Simulation summary

[LAK on r²SCAN geometries] amorphous ternary oxide containing indium and zinc in a mole ratio of 1 to 1, O atom (bonded to 4 In; 3.70 Å from the defect) at interstitial H (charge +1; as a hydroxyl; nearest metals Zn at 2.4 Å, Zn at 2.6 Å, In at 2.6 Å, In at 2.8 Å and In at 3.0 Å) (remark: such values missed their lab check; a learned potential made the glass): ¹⁷O C_Q = 1.94 MHz
[HSE06 on r²SCAN geometries] amorphous indium gallium zinc oxide with an atomic ratio of In:Ga:Zn = 10:1:1, O atom (of a hydroxyl; neighbours In at 2.15 Å (which has 6 O), In at 2.27 Å (5 O), In at 2.48 Å (6 O); H at 0.969 Å; 0.97 Å from the defect) at interstitial H (charge -1; as a hydroxyl; nearest metals In at 2.6 Å, Ga at 2.7 Å, In at 2.7 Å, In at 2.7 Å and In at 2.8 Å) (remark: such values missed their lab check; a learned potential made the glass; it may ionize in a larger cell; metals trap two of the electrons, and in HSE06 such forms are almost never as stable as charge +1): ¹⁷O C_Q = -5.91 MHz, electric field gradient asymmetry parameter = 0.65
[r²SCAN] amorphous InGaZnO4 of low density (4.75 g/cm³), O atom (bonded to 1 In, 1 Ga and 2 Zn; 3.05 Å from the defect) at an O vacancy (charge 0; the missing O was bonded to 1 In and 2 Ga; nearest metals In at 1.6 Å, Ga at 1.6 Å, Ga at 2.5 Å, Ga at 3.3 Å and Ga at 3.6 Å) (remark: such values missed their lab check; a learned potential made the glass; includes a lasting rearrangement of the glass): ¹⁷O C_Q = 2.64 MHz, electric field gradient asymmetry parameter = 0.70
[LAK on r²SCAN geometries] amorphous indium gallium zinc oxide with an atomic ratio of In:Ga:Zn = 1:1:4, O atom (bonded to 1 In, 1 Ga and 2 Zn; 3.69 Å from the defect) at interstitial H (charge -1; as a hydroxyl; nearest metals Zn at 2.3 Å, In at 2.6 Å, Ga at 2.7 Å, In at 2.8 Å and Ga at 2.8 Å) (remark: such values missed their lab check; a learned potential made the glass; it may ionize in a larger cell; metals trap two of the electrons, and in HSE06 such forms are almost never as stable as charge +1): ¹⁷O C_Q = -1.71 MHz